Calculated properties

* CoSi$_2$, slab model of the (110) surface, about 9 Å thick: PBEsol density of states within about 0.2 eV of the Fermi energy 0.543 states/eV per atom
* NiO, (001) film, about 8 Å thick, with Cd for the outermost Ni: PBE density of states within about 0.2 eV of the Fermi energy 0.476 states/eV per atom
* Ge$_5$C$_3$ (space group Cm, monoclinic), (010)-oriented surface, 8.4 Å film: PBEsol density of states within about 0.2 eV of the Fermi energy 0.179 states/eV per atom
* Al$_2$PAs (space group R3m, rhombohedral), (11$\bar{2}$0)-oriented surface, 3.9 Å film: PBE (remark: doubtful: it includes the strain energy of another functional's geometry) E$_{surf}$ 0.7 J/m^2
* WMoS2Se2 (space group Cm), sheet, 1 layer: PBE+D3(BJ) mean nearest-neighbor separation 2.447 Å, z$_{max}$ − z$_{min}$ of the atomic positions 3.396 Å, lattice parameter a 3.216 Å, lattice parameter b 5.568 Å
* Y$_3$Sc$_2$InN$_6$ (space group Pmm2, orthorhombic), neutral indium on the yttrium site (InY) (site 3 of 3), 24-atom cell: PBEsol average nearest-neighbor outward relaxation at the defect site 0.003 Å, maximum change in position of a host atom 0.069 Å
* PtPdSi$_2$ (space group P4mm, tetragonal), substitutional arsenic on the silicon site (AsSi) (next to 4 Pd and 2 Pt), 1 in 16: PBEsol density of states within about 0.4 eV of the Fermi energy 0.265 states/eV per atom
* tetragonal WO$_3$ (space group P4/ncc, tetragonal), substitutional nitrogen on the oxygen site (NO) (next to 1 W), 4.17% N: r2SCAN (remark: doubtful: the cells may differ in a second way, such as a distortion that only some of them made, so their differences needn't come from the stated change) maximum local spin moment 0.449 Bohr magnetons
* MnO (space group R$\bar{3}$m, rhombohedral), substitutional chlorine on the oxygen site (ClO), 1 in 14: PBE lattice parameter a 3.220 Å, lattice constant c 7.543 Å, average distance from the dopant site to its 6 nearest neighbors 2.523 Å, relative change in mean atomic volume 3.748 %
* Mg$_5$ZnO$_6$ (space group Cmmm, orthorhombic): r2SCAN lattice parameter a 4.210 Å, lattice parameter b 12.63 Å, lattice constant c 4.209 Å
* Mg$_2$SnGeO$_6$ (space group R3, rhombohedral), neutral tin on the germanium site (SnGe), 40-atom cell: PBEsol average nearest-neighbor outward relaxation at the defect site 0.124 Å, maximum change in position of a host atom 0.163 Å
* RhGe (space group Pnma, orthorhombic), (001)-oriented surface, 6.5 Å film: rev-vdW-DF2 (remark: doubtful: it includes the strain energy of another functional's geometry) E$_{surf}$ 1.7 J/m^2
* ZrMo$_3$Te$_8$ (space group Pm, monoclinic), substitutional indium on the molybdenum site (InMo) (site 2 of 3), 1 in 6: MACE-MPA-0 (machine-learned potential) (remark: doubtful: it includes the strain energy of another functional's geometry) substitution energy 1.3 eV
* NbFeP (space group F-43m), Te substituting for P, 25% Te: r2SCAN lattice parameter a 5.637 Å, average distance from the dopant site to its 4 nearest neighbors 2.495 Å, relative change in mean atomic volume 6.097 %
* SnGe$_2$S$_6$ (space group C2, monoclinic): r2SCAN (remark: doubtful) hole conductivity effective mass (directional harmonic mean) 1.919 mₑ
* KLiAu$_2$S$_2$ (space group Amm2, orthorhombic), (010)-oriented surface, 11.7 Å film: PBEsol (remark: doubtful: the cells may differ in a second way, such as a distortion that only some of them made, so their differences needn't come from the stated change) computed energy gap 1.7 eV
* SnSSe (space group P63mc), As substituting for Se, under +0.75% of biaxial strain in the (0001) plane (on the ordered crystal's own axes), 1 in 8: LDA (remark: doubtful: the moment doesn't fit the electron count, so bands are partly filled on this k-mesh) net spin magnetisation per cell 0.715 Bohr magnetons, maximum local spin moment 0.120 Bohr magnetons
* Ge4SSeTe2 (space group Pm, no. 6): HSE06@PBE computed lowest direct band-gap energy E$_{dir}$ 1.033 eV
* GdNi5 (space group P6/mmm): WC magnetic moment per atom 1.4 Bohr magnetons per atom [lab value: saturation moment per atom 1.13 μB (CaCu5 type, saturation moment per rare earth ion, Ni non-magnetic)]
* rock-salt InN (space group Fm-3m), (001) surface, 11.6 Å film: PBEsol (remark: doubtful) electron work function 4.3 eV
* ZnGeCSe (space group R3m), Cl substituting for Se, 1 in 7: PBE+D3 (remark: doubtful) density of states within about 0.4 eV of the Fermi energy 0.119 states/eV per atom
* Nb2WCN2 (space group P3m1), S substituting for N (next to 6 Nb), 1 in 8: PBE (remark: doubtful: it includes the strain energy of another functional's geometry) substitution energy 1.9 eV
* Nb$_2$Co$_2$NiPtSi$_4$ (space group C222, orthorhombic): MACE-MPA-0 (machine-learned potential) atomic volume 13 Å3/atom
* CdHgSSe (space group P3m1, trigonal), neutral vacancy on the cadmium sublattice (VCd), 36-atom cell: LDA computed E$_{LUMO}$ − E$_{HOMO}$ 0.000 eV
* 1T-PtSe$_2$ (space group P$\bar{3}$m1, trigonal), two-dimensional crystal, 1 layer: PBE IP 5.6 eV
* SnPtS$_4$ (space group C2/m, monoclinic): PBE+D3(BJ) heat of formation -0.5 eV/atom
* fcc Cu, (110)-oriented surface, 6.3 Å film: PBEsol E$_{surf}$ 1.9 J/m^2 [lab value: Cu (Fm-3m): mean surface energy 1.725 J/m²]
* GaAlPSb (space group R3m, rhombohedral), (11$\bar{2}$0)-oriented surface, 6.2 Å film: PBE (remark: doubtful: the gap is so narrow that the bands may be crossed or inverted) computed lowest direct band-gap energy E$_{dir}$ 0.112 eV
* TiSi2-type TiGe$_2$, (100)-oriented surface, 6.3 Å film: PET-MAD-S 1.6 (machine-learned potential) E$_{surf}$ 1.6 J/m^2
* Hf$_2$ZrC$_3$ (space group P$\bar{3}$m1, trigonal), (10$\bar{1}$0)-oriented surface, 11.3 Å film: PBEsol E$_{surf}$ 4.2 J/m^2
* Fe2P (space group P4/nmm), Mn substituting for Fe (13-fold site), 25% Mn: PBE density of states within about 0.4 eV of the Fermi energy 0.956 states/eV per atom, spin polarization near the Fermi level -46.38 %, net spin magnetisation per cell 6.692 Bohr magnetons, maximum local spin moment 2.731 Bohr magnetons
* Li$_2$ClI (space group R$\bar{3}$m, rhombohedral), (11$\bar{2}$0)-oriented surface, 6.0 Å film: HSE06 IP 6.5 eV